DFT results

| formula | symmetry | method | net moment [μB per atom] |
|---|---|---|---|
| Mn₃Zn | P4/nmm | DFT (r2SCAN) | 0.00 |